* phosphorus (space group Cmce), Se on a lattice site, 1 in every 24 substituted: DFT-LDA energy of substitution 0.9 eV
* LiRh2Si2 (space group P4/mbm), Sb incorporated on the Si sublattice, 1 in every 12 substituted: DFT (PBE) energy of substitution 2.0 eV